With DFT (LDA), we obtain for InPd2Zr(110) surface [#123] (film 4.8 angstroms in thickness) a vacuum work function of 4.05 eV.
Calculations on the point defect Ca_Mg in wurtz-stannite Cu2MgSe4Si (1 in every 8 substituted) with hybrid DFT (HSE06) yield a theoretical maximum gap around the Fermi energy of 2.149 eV and a theoretical energy of the lowest unoccupied state relative to the highest occupied state of 2.149 eV.
Calculations on PbSSn4Te4 [#139] with DFT (PBEsol) yield a Hill-averaged shear modulus GH of 27.43 GPa, a VRH-averaged elastic modulus E of 69.12 GPa, an elastic tensor component C11 of 85.16 GPa, an elastic tensor component C12 of 54.36 GPa and an elastic tensor component C13 of 5.89 GPa.
With DFT (r2SCAN), we obtain for Ti substituting for Sc in Sc2Mn2CSi2 [I4/mmm] (1 in 10) a substitutional energy of 0.25 eV.
With BEEF-vdW, we obtain for CrN5Nb2Ta2(110) surface [#107] (film 6.5 angstroms in thickness) (remark: not the ground state; doubtful) a density of states within about 0.2 eV of the Fermi energy of 0.442 states/eV per atom.
With hybrid DFT (HSE06), we obtain for Cu4Ga6La [#187] a density of states within about 0.4 eV of the Fermi energy of 0.275 states/eV per atom.
With hybrid DFT (HSE06), we obtain for Co2GeNi2Si3(110) surface [#42] (film 6.6 angstroms in thickness) (remark: doubtful: it includes the strain energy of another functional's geometry) a γ_surf of 1.09 J/m².
Calculations on the point defect Li_Al in AlO3Sc perovskite (1 in every 8 substituted) with AK13 yield a M_tot per cell of 1.975 Bohr magnetons and a highest spin magnetic moment among all atomic sites of 0.246 Bohr magnetons.
With TM, we obtain for the (110) surface of AgBSe2 [I-42d] (8.0 Å film) a theoretical Eg of 1.78 eV.
With hybrid DFT (HSE06), we obtain for the point defect In_Hf in Hf2S [#194] (1 in every 16 substituted) (remark: doubtful: it includes the strain energy of another functional's geometry) a substitutional energy of 1.24 eV.
With hybrid DFT (HSE06), we obtain for AsNbO5 [#85] a theoretical maximum gap around the Fermi energy of 5.174 eV and a theoretical energy of the lowest unoccupied state relative to the highest occupied state of 5.174 eV.
With DFT (PBEsol), we obtain for the point defect Mg_Al (site 1 of 3) in Al3Ga3P5Sb [#8] (1 in every 9 substituted) (remark: doubtful: it relaxed to a cell whose proportions differ from the given one's by over 8%) a substitutional energy of 0.59 eV.
With rVV10, we obtain for the point defect V_La⁰ in Cl2F2La2Se [#166] (simulation box of 28 atoms) (remark: doubtful: the cell, or its vacuum, may be too small for this result) a M_tot per cell of 1 Bohr magnetons and a highest spin magnetic moment among all atomic sites of 0.523 Bohr magnetons.
Calculations on the point defect V_Ga⁰ in Ba2GaPdRh [#129] (30-atom supercell, elemental reference states) with DFT (r2SCAN) yield a formation enthalpy of 2.53 eV.
With DFT (PBEsol), we obtain for PuTe(110) surface [#225] (film 4.3 angstroms in thickness) a γ_surf of 0.85 J/m².
With hybrid DFT (HSE06), we obtain for Ga2PSb [#26] a ΔEf of -0.32 eV atom⁻¹.
With HSE06+SOC, we obtain for Cl6HgInTl [#149] a theoretical maximum gap around the Fermi energy of 3.654 eV and a theoretical energy of the lowest unoccupied state relative to the highest occupied state of 3.654 eV.
Calculations on the point defect S_O (next to 1 Ir) in Ba2IrO4 [#139] (1 in every 20 substituted) with DFT (PBEsol) yield a density of states within about 0.4 eV of the Fermi energy of 0.468 states/eV per atom.
With LAK, we obtain for Pd8Al [I4/mmm] a density of states within about 0.4 eV of the Fermi energy of 0.955 states/eV per atom.
With hybrid DFT (HSE06), we obtain for the point defect V_W⁰ (site 2 of 3) in Mo3W5 [#123] (simulation box of 32 atoms) a density of states within about 0.4 eV of the Fermi energy of 0.444 states/eV per atom.
With DFT (PBEsol), we obtain for Al substituting for Si in B20 NiSi [P213] (1 in 16) a substitutional energy of -0.77 eV.
Calculations on Cl6RbV [#12] with PET-OMat-S (machine-learned potential) (remark: doubtful: it relaxed to a cell whose proportions differ from the given one's by over 8%) yield a ΔEf of -1.44 eV atom⁻¹.
With r²SCAN+SOC, we obtain for a neutral P interstitial in Ga7P2AsSb4 [R3m] (42-atom cell, from the pure elements) (remark: doubtful: it includes the strain energy of another functional's geometry) a formation enthalpy of 2.03 eV.
Calculations on neutral U on the Zn site in UNi4Zn [F-43m, cubic] (supercell size: 24 atoms) with DFT (r2SCAN) yield a density of states within about 0.4 eV of the Fermi energy of 0.971 states/eV per atom, a spin polarization near the Fermi level of 19.24 %, a M_tot per cell of 9.96 Bohr magnetons and a highest spin magnetic moment among all atomic sites of 1.552 Bohr magnetons.